Compound	Symmetry	System	Method	Result
rhombohedral Lu2SbTe	R3m	-	LDA (VWN)	density of electronic states g(E) within roughly 0.2 eV on either side of the Fermi level 0.588 states/eV per atom; average Fermi velocity 3.595 10⁵ m/s
BaRh2Sn	R-3m	+1.5% uniaxial strain along [0001]	HSE12s	density of electronic states g(E) within roughly 0.2 eV on either side of the Fermi level 0.321 states/eV per atom; average Fermi velocity 6.517 10⁵ m/s; strain energy per atom 1.260 meV/atom; axial stress under uniaxial loading (tensile positive) 1.012 GPa
tetragonal Au2HgGeTe4	I-42m	ε_[100] = +1%, uniaxial	AM05	density of electronic states g(E) within roughly 0.2 eV on either side of the Fermi level 0.150 states/eV per atom
Zr2Mg3Ge	Pmm2	-	HSE12s	density of electronic states g(E) within roughly 0.2 eV on either side of the Fermi level 0.447 states/eV per atom